Hg3AsI3 (Pm) | r²SCAN+rVV10 | energy of formation -0.23 eV per atom
MnCl2F (C2/m) | r²SCAN+U | energy of formation -1.74 eV per atom
C7H5N5O3 (Pnma) | r²SCAN+rVV10 | energy of formation 0.01 eV per atom
CuTcCl6 (C2/m) | r²SCAN+U+rVV10 | energy of formation -0.85 eV per atom
MgPd3B (Cc) | r2SCAN | energy of formation -0.49 eV per atom
Y8Ge3PSe3 (R-3m) | r²SCAN+rVV10 | energy of formation -1.54 eV per atom
ScCrPt6 (P4/mmm) | r2SCAN | energy of formation -0.71 eV per atom
InSbS4 (Imma) | r2SCAN | energy of formation -0.38 eV per atom